harmonic transition-state theory on rev-vdW-DF2 predicts that the surface reaction C2H5_ads → CH3_ads + CH2_ads over Mo(110) (remark: this method missed its lab check on barriers) has a log10 of the forward rate constant in s⁻¹ (200 °C) of 1.6, a log10 of the forward rate constant in s⁻¹ (300 °C) of 3.8, a log10 of the forward rate constant in s⁻¹ (400 °C) of 5.4 and a log10 of the backward rate constant in s⁻¹ (300 °C, per site at unit coverages) of -1.7.

harmonic transition-state theory on optB88-vdW//rev-vdW-DF2 predicts that the reaction Rh(CH3CH(CH2)CH3)(CO)2* → Rh(CH3C(CH2)CH3)(CO)2* + H* on Al/Rh-terminated RhAl(110) (remark: the same calculation in rev-vdW-DF2 missed its lab check on barriers; the barrier may be too low, as DFT didn't follow the whole path) has a log10 of the forward rate constant in s⁻¹ (200 °C) of 10.1, a log10 of the forward rate constant in s⁻¹ (300 °C) of 10.6, a log10 of the forward rate constant in s⁻¹ (400 °C) of 11.0 and a log10 of the backward rate constant in s⁻¹ (300 °C, per site at unit coverages) of 2.7.

harmonic transition-state theory on r²SCAN+rVV10//rev-vdW-DF2 predicts that the reaction Ru(acac)3* → Ru(CH3C(O)CHC(CH2)O)(acac)2* + H* on Ru(0001) precovered with 1.3 acac per nm² (1.59 nm² cell, acac: acetylacetonate) (remark: the same calculation in rev-vdW-DF2 missed its lab check on clean surfaces' barriers; may be too fast, as any rise to the separated fragments isn't counted) has a log10 of the forward rate constant in s⁻¹ (200 °C) of 12.4, a log10 of the forward rate constant in s⁻¹ (300 °C) of 12.4 and a log10 of the forward rate constant in s⁻¹ (400 °C) of 12.5.

harmonic transition-state theory on r²SCAN+rVV10//rev-vdW-DF2 gives the reaction CoCp2* → Co(cyclo[CCHCHCHCH])(Cp)* + H* on Co/Si-terminated CoSi(100) (remark: the same calculation in rev-vdW-DF2 missed its lab check on barriers; the energy of spin polarization is rev-vdW-DF2's; the slab's lower magnetic state isn't used) a log10 of the forward rate constant in s⁻¹ (200 °C) of 12.6, a log10 of the forward rate constant in s⁻¹ (300 °C) of 12.6 and a log10 of the forward rate constant in s⁻¹ (400 °C) of 12.6.

harmonic transition-state theory on optB88-vdW//rev-vdW-DF2 predicts that CH2CHCC(ad) → CHCHCC(ad) + H(ad) on β-Mo2N(001) (Mo/N-terminated) (remark: the same calculation in rev-vdW-DF2 missed its lab check on barriers; the program warned about an electronic state) has a log10 of the forward rate constant in s⁻¹ (200 °C) of 7.7, a log10 of the forward rate constant in s⁻¹ (300 °C) of 8.7 and a log10 of the forward rate constant in s⁻¹ (400 °C) of 9.3.

harmonic transition-state theory on rev-vdW-DF2 gives *CF2 → *CF + *F over Ir(111) (remark: this method missed its lab check on barriers) a log10 of the forward rate constant in s⁻¹ (200 °C) of 9.4, a log10 of the forward rate constant in s⁻¹ (300 °C) of 10.0, a log10 of the forward rate constant in s⁻¹ (400 °C) of 10.4 and a log10 of the backward rate constant in s⁻¹ (300 °C, per site at unit coverages) of 4.6.

harmonic transition-state theory on r²SCAN+rVV10//rev-vdW-DF2 predicts that SiBrCH3* → SiCH3* + Br* on the Si-terminated tetragonal WSi2(112) surface (remark: the same calculation in rev-vdW-DF2 missed its lab check on barriers) has a log10 of the forward rate constant in s⁻¹ (200 °C) of 9.7, a log10 of the forward rate constant in s⁻¹ (300 °C) of 10.2, a log10 of the forward rate constant in s⁻¹ (400 °C) of 10.5 and a log10 of the backward rate constant in s⁻¹ (300 °C, per site at unit coverages) of 7.0.

harmonic transition-state theory on r²SCAN+rVV10//rev-vdW-DF2 predicts that *CH3CHC(O)CHCHCHCH → *CH3CHC(O)CHCHCHC + *H over Rh(111) (remark: the same calculation in rev-vdW-DF2 missed its lab check on barriers; the slab's lower magnetic state isn't used) has a log10 of the forward rate constant in s⁻¹ (200 °C) of 10.2, a log10 of the forward rate constant in s⁻¹ (300 °C) of 10.7, a log10 of the forward rate constant in s⁻¹ (400 °C) of 11.1 and a log10 of the backward rate constant in s⁻¹ (300 °C, per site at unit coverages) of 8.4.

harmonic transition-state theory on r²SCAN+rVV10//rev-vdW-DF2 gives the elementary step *SiI3N(C(CH3)(NCH(CH3)2))(CH(CH3)2) → *SiI3 + *iPr-amd on the Si termination of NiSi2(111) (iPr-amd: N,N'-diisopropylacetamidinate) (remark: the same calculation in rev-vdW-DF2 missed its lab check on barriers; a lower, chelated state may have been missed) a log10 of the forward rate constant in s⁻¹ (200 °C) of -6.1, a log10 of the forward rate constant in s⁻¹ (300 °C) of -2.9 and a log10 of the forward rate constant in s⁻¹ (400 °C) of -0.7.

harmonic transition-state theory on r²SCAN+rVV10//rev-vdW-DF2 predicts that the splitting of adsorbed BN into boron and nitrogen adatoms on the aluminum-terminated (110) face of gamma-phase TiAl (remark: the same calculation in rev-vdW-DF2 missed its lab check on barriers; the slab's lower magnetic state isn't used) has a log10 of the forward rate constant in s⁻¹ (200 °C) of 4.0, a log10 of the forward rate constant in s⁻¹ (300 °C) of 5.6, a log10 of the forward rate constant in s⁻¹ (400 °C) of 6.8 and a log10 of the backward rate constant in s⁻¹ (300 °C, per site at unit coverages) of 3.4.

harmonic transition-state theory on r²SCAN+rVV10//rev-vdW-DF2 gives the reaction SiI3N(CH3)2* → SiI2N(CH3)2* + I* on Si-terminated tetragonal MoSi2(112) (remark: the same calculation in rev-vdW-DF2 missed its lab check on barriers) a log10 of the forward rate constant in s⁻¹ (200 °C) of 8.5, a log10 of the forward rate constant in s⁻¹ (300 °C) of 9.3, a log10 of the forward rate constant in s⁻¹ (400 °C) of 9.8, a log10 of the backward rate constant in s⁻¹ (300 °C, per site at unit coverages) of -6.4 and a log10 of the reaction probability per collision from the gas (300 °C) of -0.3.

harmonic transition-state theory on optB88-vdW//rev-vdW-DF2 predicts that the SiClI2* ⟶ SiI2* + Cl* dissociation on the mixed Ru/Si-terminated (110) facet of RuSi (CsCl type) (remark: the same calculation in rev-vdW-DF2 missed its lab check on barriers; the saddle is mainly another motion than the bond's breaking) has a log10 of the forward rate constant in s⁻¹ (200 °C) of 1.6, a log10 of the forward rate constant in s⁻¹ (300 °C) of 3.6, a log10 of the forward rate constant in s⁻¹ (400 °C) of 5.0 and a log10 of the backward rate constant in s⁻¹ (300 °C, per site at unit coverages) of 10.3.

harmonic transition-state theory on rev-vdW-DF2 gives CH2CH_ads → CH2C_ads + H_ads on silicon-terminated Mo5Si3(110) (remark: this method missed its lab check on barriers; the barrier may be too low, as DFT didn't follow the whole path) a log10 of the forward rate constant in s⁻¹ (200 °C) of 6.4, a log10 of the forward rate constant in s⁻¹ (300 °C) of 7.6, a log10 of the forward rate constant in s⁻¹ (400 °C) of 8.4 and a log10 of the backward rate constant in s⁻¹ (300 °C, per site at unit coverages) of 5.1.

harmonic transition-state theory on optB88-vdW//rev-vdW-DF2 predicts that the reaction Cu(hfac)2* + O* → Cu(CF3C(O)CC(CF3)O)(hfac)* + OH* on Cu(111) (hfac: hexafluoroacetylacetonate) (remark: the same calculation in rev-vdW-DF2 missed its lab check on barriers) has a log10 of the forward rate constant in s⁻¹ (200 °C, per site at unit coverages) of 5.8, a log10 of the forward rate constant in s⁻¹ (300 °C, per site at unit coverages) of 7.0, a log10 of the forward rate constant in s⁻¹ (400 °C, per site at unit coverages) of 7.9 and a log10 of the backward rate constant in s⁻¹ (300 °C, per site at unit coverages) of 5.9.

harmonic transition-state theory on rev-vdW-DF2 predicts that the elementary step *Ti(NH3)Br → *Ti(HBr)(NH2) on the N/Ti-terminated (100) surface of TiN (remark: this method missed its lab check on barriers; a lower path, on which other bonds change too, may exist) has a log10 of the forward rate constant in s⁻¹ (200 °C) of -11.0, a log10 of the forward rate constant in s⁻¹ (300 °C) of -6.9, a log10 of the forward rate constant in s⁻¹ (400 °C) of -4.0 and a log10 of the backward rate constant in s⁻¹ (300 °C) of 4.4.

harmonic transition-state theory on optB88-vdW//rev-vdW-DF2 predicts that the reaction Al(CH3)(Cp)* → Al(CH3)* + (Cp)* on Al/Ir-terminated IrAl(110) (remark: the same calculation in rev-vdW-DF2 missed its lab check on barriers) has a log10 of the forward rate constant in s⁻¹ (200 °C) of 9.6, a log10 of the forward rate constant in s⁻¹ (300 °C) of 10.3, a log10 of the forward rate constant in s⁻¹ (400 °C) of 10.7 and a log10 of the backward rate constant in s⁻¹ (300 °C, per site at unit coverages) of 9.2.

harmonic transition-state theory on optB88-vdW//rev-vdW-DF2 predicts that CH3N(ads) → CH3(ads) + N(ads) on HfSi(210) (Si termination, b < c < a setting) (remark: the same calculation in rev-vdW-DF2 missed its lab check on barriers) has a log10 of the forward rate constant in s⁻¹ (200 °C) of -3.1, a log10 of the forward rate constant in s⁻¹ (300 °C) of -0.2, a log10 of the forward rate constant in s⁻¹ (400 °C) of 1.8 and a log10 of the backward rate constant in s⁻¹ (300 °C, per site at unit coverages) of 1.8.

harmonic transition-state theory on r²SCAN+rVV10//rev-vdW-DF2 gives the reaction Hdmap* → dmap* + H* on Ni/Si-terminated NiSi(111) (Hdmap: 1-dimethylamino-2-propanol, dmap: 1-dimethylamino-2-propoxide) (remark: the same calculation in rev-vdW-DF2 missed its lab check on barriers) a log10 of the forward rate constant in s⁻¹ (200 °C) of 9.3, a log10 of the forward rate constant in s⁻¹ (300 °C) of 9.7, a log10 of the forward rate constant in s⁻¹ (400 °C) of 10.0, a log10 of the backward rate constant in s⁻¹ (300 °C, per site at unit coverages) of -4.1 and a log10 of the reaction probability per collision from the gas (300 °C) of 0.0.

harmonic transition-state theory on rev-vdW-DF2 gives the reaction CH2CH* → C2H2* + H* on Si-terminated PtSi(011) (axes b < a < c) (remark: this method missed its lab check on barriers) a log10 of the forward rate constant in s⁻¹ (200 °C) of -2.0, a log10 of the forward rate constant in s⁻¹ (300 °C) of 0.4, a log10 of the forward rate constant in s⁻¹ (400 °C) of 2.1 and a log10 of the backward rate constant in s⁻¹ (300 °C, per site at unit coverages) of 0.3.

harmonic transition-state theory on optB88-vdW//rev-vdW-DF2 predicts that the elementary step SiH2F2* → SiH2F* + F* on the Ni-terminated (100) surface of δ-Ni2Si (axes b < a < c) (remark: the same calculation in rev-vdW-DF2 missed its lab check on barriers; it probably has a faster way to split) has a log10 of the forward rate constant in s⁻¹ (200 °C) of 1.7, a log10 of the forward rate constant in s⁻¹ (300 °C) of 3.6, a log10 of the forward rate constant in s⁻¹ (400 °C) of 4.9, a log10 of the backward rate constant in s⁻¹ (300 °C, per site at unit coverages) of 7.7 and a log10 of the reaction probability per collision from the gas (300 °C) of 0.0.

harmonic transition-state theory on optB88-vdW//rev-vdW-DF2 gives the reaction chain-C6* → CCCC* + C2* on Si-terminated C54-TiSi2(111) (chain-C6: a chain of bare carbon atoms) (remark: the same calculation in rev-vdW-DF2 missed its lab check on barriers; the surface itself rearranges) a log10 of the forward rate constant in s⁻¹ (200 °C) of 4.6, a log10 of the forward rate constant in s⁻¹ (300 °C) of 6.1, a log10 of the forward rate constant in s⁻¹ (400 °C) of 7.3 and a log10 of the backward rate constant in s⁻¹ (300 °C, per site at unit coverages) of 10.5.

harmonic transition-state theory on r²SCAN+rVV10//rev-vdW-DF2 predicts that SiF2I2_ads → SiF2I_ads + I_ads on silicon-terminated NbSi2(10-12) (remark: the same calculation in rev-vdW-DF2 missed its lab check on barriers; the saddle is mainly another motion than the bond's breaking) has a log10 of the forward rate constant in s⁻¹ (200 °C) of 10.6, a log10 of the forward rate constant in s⁻¹ (300 °C) of 10.9, a log10 of the forward rate constant in s⁻¹ (400 °C) of 11.2, a log10 of the backward rate constant in s⁻¹ (300 °C, per site at unit coverages) of -3.5 and a log10 of the reaction probability per collision from the gas (300 °C) of -1.7.

harmonic transition-state theory on rev-vdW-DF2 predicts that the reaction Ru(acac)2(CO)2* → Ru(CH3C(O)CC(CH3)O)(acac)(CO)2* + H* on Al-terminated RuAl(100) (acac: acetylacetonate) (remark: this method missed its lab check on barriers) has a log10 of the forward rate constant in s⁻¹ (200 °C) of 6.2, a log10 of the forward rate constant in s⁻¹ (300 °C) of 7.4, a log10 of the forward rate constant in s⁻¹ (400 °C) of 8.4 and a log10 of the reaction probability per collision from the gas (300 °C) of 0.0.

harmonic transition-state theory on RPBE//rev-vdW-DF2 predicts that SiHOCH3_ads → SiOCH3_ads + H_ads on silicon-terminated TaSi2(10-12) (remark: the surface itself rearranges) has a log10 of the forward rate constant in s⁻¹ (200 °C) of 13.0, a log10 of the forward rate constant in s⁻¹ (300 °C) of 13.1 and a log10 of the forward rate constant in s⁻¹ (400 °C) of 13.1.

harmonic transition-state theory on rev-vdW-DF2 gives the reaction AlH(N(CH3)3)* → Al(N(CH3)3)* + H* on Al-terminated Al3Ta(110) (remark: this method missed its lab check on barriers; the saddle has no imaginary mode on a rigid slab) a log10 of the forward rate constant in s⁻¹ (200 °C) of 8.0, a log10 of the forward rate constant in s⁻¹ (300 °C) of 8.9, a log10 of the forward rate constant in s⁻¹ (400 °C) of 9.5 and a log10 of the backward rate constant in s⁻¹ (300 °C, per site at unit coverages) of 11.8.

harmonic transition-state theory on optB88-vdW//rev-vdW-DF2 predicts that the reaction Al(N(CH3)2)Cl* → AlCl* + N(CH3)2* on Al/Co-terminated CoAl(110) (remark: the same calculation in rev-vdW-DF2 missed its lab check on barriers) has a log10 of the forward rate constant in s⁻¹ (200 °C) of 6.0, a log10 of the forward rate constant in s⁻¹ (300 °C) of 7.2, a log10 of the forward rate constant in s⁻¹ (400 °C) of 7.9 and a log10 of the backward rate constant in s⁻¹ (300 °C, per site at unit coverages) of 9.6.

harmonic transition-state theory on r²SCAN+rVV10//rev-vdW-DF2 gives the reaction Al(CH3)2* + ScI3* → Al(CH3)2I* + ScI2* on Al/Sc-terminated Al3Sc(111) (remark: the same calculation in rev-vdW-DF2 missed its lab check on barriers; the saddle is only one stage's, and another may be higher; the barrier may be too low, as DFT didn't follow the whole path; DFT didn't follow the whole path) a log10 of the forward rate constant in s⁻¹ (200 °C, per site at unit coverages) of 2.0, a log10 of the forward rate constant in s⁻¹ (300 °C, per site at unit coverages) of 4.0, a log10 of the forward rate constant in s⁻¹ (400 °C, per site at unit coverages) of 5.5 and a log10 of the backward rate constant in s⁻¹ (300 °C, per site at unit coverages) of 13.1.

harmonic transition-state theory on optB88-vdW//rev-vdW-DF2 gives AlH2I_ads → AlHI_ads + H_ads on aluminum-terminated Al3Ti(110) (remark: the same calculation in rev-vdW-DF2 missed its lab check on barriers) a log10 of the forward rate constant in s⁻¹ (200 °C) of 9.4, a log10 of the forward rate constant in s⁻¹ (300 °C) of 10.1, a log10 of the forward rate constant in s⁻¹ (400 °C) of 10.6, a log10 of the backward rate constant in s⁻¹ (300 °C, per site at unit coverages) of 10.6 and a log10 of the reaction probability per collision from the gas (300 °C) of 0.0.

harmonic transition-state theory on r²SCAN+rVV10//rev-vdW-DF2 gives the reaction CH2CH* → CH2C* + H* on Si-terminated ZrSi2(021) (axes c < a < b) (remark: the same calculation in rev-vdW-DF2 missed its lab check on barriers) a log10 of the forward rate constant in s⁻¹ (200 °C) of 3.8, a log10 of the forward rate constant in s⁻¹ (300 °C) of 5.4, a log10 of the forward rate constant in s⁻¹ (400 °C) of 6.5 and a log10 of the backward rate constant in s⁻¹ (300 °C, per site at unit coverages) of 7.3.